Computed values

Q: What does r2SCAN on HSE06 geometries give for an As-for-N substitution (As_N) in β-silicon nitride (P63/m) (charge -1, spin 1/2, on the N site with 3 Si at a mean 1.74 Å, about C1 symmetry, nucleus: N with 3 Si at 1.71 to 1.76 Å, 1.76 Å from the atom with the most spin) (remark: this charge is never the stable one)?
A: The N↑ − N↓ in the atom's Voronoi cell is 0.098 electrons.

Task: estimate the RPBE ΔSCF on r2SCAN+rVV10 geometries result for a C atom (bonded to 3 H and C) of intact adsorbed MeCHO on Ru(0001) surface with a 1/4 ML p(2×2) oxygen adlayer in hcp hollow sites (surface concentration Γ = 0.99 nm⁻²) (remark: the hole is probably overscreened in this small cell).
Answer: Fermi-referenced C 1s XPS binding energy calibrated to a single measured peak 285.63 eV

Q: What does ωB97X-D3(BJ) give for the reactant complex of the gas-phase abstraction Ir(MeCp)(chd) + H → Ir(cyclo[C(CH2)CHCHCHCH])(chd) + H2 (doublet; chd: 1,3-cyclohexadiene)?
A: The C-H bond length (bond that breaks during the reaction) is 1.10 Å, the C-H MBO (bond broken on reaction) is 0.96, the interatomic distance for the H-H bond made in the reaction is 5.34 Å and the MBO(H–H) for the bond made in the reaction is 0.00.

Task: estimate the r2SCAN+rVV10 result for a free-standing (001) film of 2 cation layers cut from polar orthorhombic (Pca21) ZrO2 (polar axis c, with 2 × (O replaced by 2 F) on each face per 27 Å² cell, faces named by its polarization as cut) (remark: not checked against measurements; the film left that phase as it relaxed, and what it became depends on the search).
Answer: relative change in interlayer spacing from the bulk value for cation layers 1 and 2 (layer 1 at the positive face of the polarisation) 11.0 %

Task: estimate the r2SCAN + spin-orbit coupling result for lutetium platinum germanide (LuPtGe) (Pnma) (at the r2SCAN equilibrium geometry, lattice constants ordered b < a < c).
Answer: ρ₀λ product along a (constant mean free path approximation) 24.3 ×10⁻¹⁶ Ω m², resistivity–mean free path product for transport along b, constant-λ approximation 11.5 ×10⁻¹⁶ Ω m², c-axis ρ₀λ figure of merit in the constant-mean-free-path approximation 29.1 ×10⁻¹⁶ Ω m² and resistivity × mean free path (constant MFP, based on direction-averaged conductivity) 18.5 ×10⁻¹⁶ Ω m²

Q: What does transition-state theory on rev-vdW-DF2//r2SCAN+rVV10 give for the reaction O-H* + HfCp2Cl2 → O-Hf(C5H5)2Cl* + HCl (HfCp2Cl2 = dichlorobis(cyclopentadienyl)hafnium) on amorphous TiO2 surface with an OH density of 4.1 nm⁻² (1.46 nm² slab cell, gas phase at 10 Pa) (remark: this method missed its lab check on sticking probabilities; a lower path may exist; one patch of a glass that a learned potential made; the saddle covers only part of the step)?
A: The lg(r_net / s⁻¹) per site, competing pathways excluded, T = 150 °C is 3.0, the lg(r_net / s⁻¹) per site, competing pathways excluded, T = 250 °C is 2.0, the lg(r_net / s⁻¹) per site, competing pathways excluded, T = 350 °C is 1.3 and the lg(r_net / s⁻¹) per site, competing pathways excluded, T = 450 °C is 0.8.

Q: What does rev-vdW-DF2 give for solid Ga(MeCN)Cl3 (molecular crystal, space group P21/c) (remark: this method missed its lab check on differences between like compounds; this functional's sublimation energies depend on the pseudopotentials)?
A: The static sublimation energy without vibrational contributions is 112.0 kJ/mol, the enthalpy of sublimation at 298 K is 107.3 kJ/mol, the intermolecular cohesive energy (molecules fixed in their crystal conformation) is 120.2 kJ/mol and the energy change on relaxing an isolated molecule from its crystal geometry is -8.2 kJ/mol.

Q: What does RPBE//r2SCAN+rVV10 give for the etch reaction MgF2(s) + TMEDA(g) → MgF2(TMEDA)(g) (TMEDA = tetramethylethylenediamine) of MgF2 bulk (P42/mnm) (remark: only r2SCAN+rVV10 has a lab check's verdict)?
A: The overall energy of reaction per atom etched is 1.38 eV.

Q: What does ωB97M-V//r2SCAN+rVV10 give for an inhibitor layer of (dimethylamino)trimethylsilane (bound by SiMe3(NMe2) + H* → SiC3H9* + C2H7N) on hexagonal-phase La2O3(0001) hydroxylated to 10.0 OH groups/nm² (simulation cell cross-section 1.20 nm²) (remark: r2SCAN+rVV10 missed its lab check on layers' densities and losses; the slab has a lower form; this layer may not form)?
A: The saturation coverage θ_sat (filled until no sites remain or further molecules gain over 0.5 eV less than the first) is 2.5 molecules per nm².

Task: estimate the RPBE result for the vacancy-Cr pair (V_Cu–Cr_Cu) in copper (at the lowest point of the migration energy curve) (remark: a rival form or path lies close; the same calculation in PBEsol missed its lab check).
Answer: V_rel -0.4 Å^3

Task: estimate the PBEsol ΔSCF on r2SCAN+rVV10 geometries result for an Al atom (bonded to 3 C, and to O of the surface) of intact adsorbed AlMe3 on OH-terminated amorphous SiO2 (4.1 OH nm⁻²) (surface concentration Γ = 0.69 nm⁻²) (remark: not checked against measurements; one small patch, and a learned potential made the glass; the surface is metastable, as it has a lower form; at best metastable, as a reacted form is lower).
Answer: core-level shift (CLS) of Al 2p3/2 relative to aluminum coordinated to 3 C in the free AlMe3 molecule -1.70 eV

Q: What does r2SCAN with HSE06 band edges give for Cr on Hf's site in HfZrO4 (Cmmm) (remark: less sure for a partly filled d or f shell; a charge may not be stable; the carriers may be the host's own; the host's gap may be too narrow; this method missed its lab check)?
A: The transition level ε(-2/-3) measured from the VBM is 5.11 eV and the transition level ε(-2/-3) measured down from the CBM is 0.19 eV.

Task: estimate the r2SCAN result for O-deficient site (V_O) with 2 H added, close to the a-Al2O3/a-InGaZnO4 interface (0.7 Å into the a-InGaZnO4 from interface 2) (remark: one site in one model; one charge is only metastable; the glass itself may hold the carrier; the same calculation in HSE06 missed its lab check).
Answer: Fermi level above the amorphous InGaZnO4 VBM at which charge states +2 and 0 have equal formation energy 2.43 eV

Q: What does r2SCAN give for an O atom (bonded to 2 In and 1 Ga; 3.75 Å from the defect) at an O vacancy holding one H (charge -1; as H on metal; the missing O was bonded to 2 In and 2 Zn; nearest metals In at 1.7 Å, Zn at 1.9 Å, Zn at 2.0 Å, Zn at 2.6 Å and Zn at 3.3 Å) in amorphous InGaZnO_x (In/Ga/Zn molar ratio 1/1/2) (remark: not checked against measurements; a learned potential made the glass; it may ionize in a larger cell; metals trap two of the electrons, and in HSE06 such forms are almost never as stable as charge +1; includes a lasting rearrangement of the glass; without the cell's charged background, about 0.2 eV higher per unit of positive charge; with the core hole its sign may differ)?
A: The initial-state O 1s core-level shift (CLS) from the mean O binding energy in the defect-free film is -0.31 eV and the initial-state ΔBE(O 1s) vs. the same atom without the defect is -0.05 eV.

Task: estimate the r2SCAN+rVV10//rev-vdW-DF2 result for MoCl5 adsorbed on Mo(110) precovered with 3.6 C2H5 per nm² (1.12 nm² cell) (remark: the same calculation in rev-vdW-DF2 missed its lab check on clean surfaces; the layer rearranges into a higher form than its reference, and a lower one may exist; it may split as it lands; an adsorbed state may be short-lived).
Answer: adsorption energy difference from the bare surface (positive if weaker) 0.75 eV

Task: estimate the ωB97M-V//PBE0-D3(BJ) result for the gas-phase reaction W(OMe)6 → WH(OMe)5 + HCHO (remark: not checked against measurements).
Answer: ΔH‡_298K for a single step 235.0 kJ/mol, Gibbs activation energy of the one-step reaction at 298 K and 1 bar 236 kJ/mol, Gibbs activation energy of the one-step reaction at 500 K and 1 bar 236 kJ/mol and Gibbs activation energy of the one-step reaction at 700 K and 1 bar 236 kJ/mol

Task: estimate the scalar-relativistic MP2 result for a single gas-phase pair of neutral Na and Cd atoms (lowest state found, referenced to the free atoms) (remark: not checked against measurements).
Answer: potential energy of interaction with the atoms 1.8 Å apart 4.604 eV, potential energy of interaction with the atoms 2 Å apart 2.474 eV, potential energy of interaction with the atoms 2.2 Å apart 1.325 eV, potential energy of interaction with the atoms 2.4 Å apart 0.693 eV, potential energy of interaction with the atoms 2.6 Å apart 0.349 eV and potential energy of interaction with the atoms 2.8 Å apart 0.167 eV

Q: What does ωB97M-V//ωB97X-D3(BJ) give for the gas-phase dissociation FeCp(OH)⁺ → Fe(OH) + Cp⁺ (remark: not checked against measurements; a ground state's spin is unsure; spin-contaminated)?
A: The reaction energy for dissociation at 0 K is 4.10 eV.

Q: What does DD-PBE0 give for a peroxo defect of charge +2 arising from hole self-trapping in noncrystalline In-Ga oxide (In:Ga molar ratio 3:1) (on atoms up to a few Å from a valence-band-edge O atom initially bound to Ga at 1.90 Å and to In at 2.13 and 2.18 Å) (remark: a learned potential made the glass; not checked against measurements, and a related check on crystals missed; a single hole may be bound too weakly; one site in one model; includes a lasting rearrangement of the glass)?
A: The effective correlation energy U_eff is -0.66 eV.

Q: What does r2SCAN ΔSCF on r2SCAN+rVV10 geometries give for a surface Zn atom (bonded to 3 O, and to O of the adsorbate; 1.6 Å below the adsorbate-free surface's top heavy atom) beside intact adsorbed W(CO)6 on bare amorphous InGaZnO4 substrate (surface concentration Γ = 0.86 nm⁻²) (remark: its lab check passed, but had no case like this; one small patch, and a learned potential made the glass; a bond of the surface opens)?
A: The EB(Zn 2p3/2) − EB(substrate Zn 2p3/2) is 0.30 eV, the initial-state component of the Zn 2p3/2 binding energy shift with respect to the substrate line is 0.15 eV and the final-state relaxation term in BE(Zn 2p3/2) − BE(substrate Zn 2p3/2) is 0.15 eV.

Q: What does r2SCAN+rVV10 give for CF3COOH adsorbed on bare Co(0001) (coverage 1.19 per nm², intact) (remark: this method missed its lab check)?
A: The adsorption energy (negative if bound) is -1.00 eV.

Task: estimate the rev-vdW-DF2 result for AlBr adsorbed on Al/Sc-terminated Al3Sc(111).
Answer: shortest Al(adsorbate)–Al(surface) bond length 2.60 Å and adsorbate Al–Br bond length 2.29 Å

Q: What does PBE0-D3(BJ)//ωB97X-D3(BJ) give for the dissociative attachment process e + VOCl → Cl + VO⁻ in the gas phase (remark: not checked against measurements)?
A: The thermochemical threshold at 0 K is 3.37 eV.

Q: What does ωB97M-V//ωB97X-D3(BJ) give for the gas-phase reaction Si(OCH3)3(CH2CH2CH3) + Si(NH2)4 → Si(NH2)(OCH3)2(CH2CH2CH3) + Si(NH2)3(OCH3) (second reactant: a molecular model of an amino group; surface modeled: silicon nitride) (remark: not checked against measurements)?
A: The heat of reaction ΔH at 298 K is 0.7 kJ/mol, the ΔG_rxn (100 °C, 1 bar) is -13.4 kJ/mol, the ΔG_rxn (200 °C, 1 bar) is -17.1 kJ/mol, the ΔG_rxn (300 °C, 1 bar) is -20.8 kJ/mol and the ΔG_rxn (400 °C, 1 bar) is -24.5 kJ/mol.

Task: estimate the harmonic transition-state theory on rev-vdW-DF2 result for the surface reaction CH2N_ads → CH2_ads + N_ads on single-crystal Rh(111) (remark: this method missed its lab check on barriers).
Answer: log10(k1/s⁻¹), forward step, T = 200 °C -2.1, log10(k1/s⁻¹), forward step, T = 300 °C 0.6, log10(k1/s⁻¹), forward step, T = 400 °C 2.6 and base-10 logarithm of the per-site reverse rate constant in s⁻¹ at 300 °C and unit coverages -0.5

Task: estimate the HSE06 result for the vacancy-F pair (V_Al–F_O) in sapphire (alumina) (charge -1, spin 1/2, about C1 symmetry, nucleus: Al with 6 O at 1.83 to 1.99 Å, 1.93 Å from the atom with the most spin) (remark: the isotropic part lacks core polarization).
Answer: smallest-magnitude principal component of A(²⁷Al) -21.1 MHz, aluminum-27 A-tensor principal value ranked second by magnitude -24.7 MHz and largest-magnitude principal value of the ²⁷Al hyperfine tensor -24.9 MHz

Task: estimate the ωB97M-V//ωB97X-D3(BJ) result for the unimolecular decomposition SnF2(NH2)⁻ → F + SnF(NH2)⁻ in vacuum (remark: not checked against measurements).
Answer: reaction energy for dissociation at 0 K 5.60 eV

Task: estimate the harmonic transition-state theory on optB88-vdW//rev-vdW-DF2 result for the reaction cyclo[CH2CH2CH2CH2CH]* → cyclo[CH2CH2CH2CHCH]* + H* on Si-terminated HfSi(210) (axes b < c < a) (remark: the same calculation in rev-vdW-DF2 missed its lab check on barriers).
Answer: log10(k1/s⁻¹), forward step, T = 200 °C 10.8, log10(k1/s⁻¹), forward step, T = 300 °C 11.2, log10(k1/s⁻¹), forward step, T = 400 °C 11.5 and base-10 logarithm of the per-site reverse rate constant in s⁻¹ at 300 °C and unit coverages 9.1

Q: What does PBEsol + Boltzmann transport with a constant mean free path give for La3Ni4Ga2 intermetallic (C2/m) (relaxed using the r2SCAN functional, b the shortest axis and a the longest) (remark: the same calculation in r2SCAN missed its lab check)?
A: The single-band carrier concentration at 295 K from the absolute value of the mean RH is 4.43 ×10²² cm⁻³ and the Hall-effect mobility at 295 K per nm of carrier mean free path is 0.802 cm2/V·s.

Task: estimate the PBE0-D3(BJ)//ωB97X-D3(BJ) result for gaseous Zr(iPr)Cl3 (name: trichloro(isopropyl)zirconium) (remark: not checked against measurements).
Answer: vertical IE 9.12 eV, ionization energy (adiabatic) 8.34 eV, electron affinity at the fixed neutral geometry 0.64 eV, adiabatic electron affinity EA_ad 1.15 eV and E(neutral) − E(anion) at the anion's equilibrium geometry 1.73 eV

Task: estimate the a collision-limit estimate on ωB97M-V//PBE0-D3(BJ) result for the gas-phase reaction AlMe → Al + Me (remark: not checked against measurements).
Answer: log₁₀ of the upper-bound high-pressure-limit rate coefficient in s⁻¹ at 200 °C -17.7, log₁₀ of the upper-bound high-pressure-limit rate coefficient in s⁻¹ at 300 °C -11.8 and log₁₀ of the upper-bound high-pressure-limit rate coefficient in s⁻¹ at 400 °C -7.6

Q: What does HSE06 on r2SCAN+rVV10 geometries give for a monolayer of SnS2 stacked on an identically oriented HfS2 monolayer in the AbC BcA arrangement (stacking written from the bottom layer up, anion sites capitalized, lattice mismatch fully accommodated by strain) (remark: not checked against measurements)?
A: The VBM at Γ relative to the vacuum level above is -7.089 eV, the layer-projected weight of the valence band maximum (VBM) on layer 1 from the bottom is 99 %, the layer-projected weight of the valence band maximum (VBM) on layer 2 from the bottom is 1 %, the E_CBM at M w.r.t. the vacuum above the top surface is -5.057 eV, the layer-projected weight of the conduction band minimum (CBM) on layer 1 from the bottom is 62 % and the layer-projected weight of the conduction band minimum (CBM) on layer 2 from the bottom is 38 %.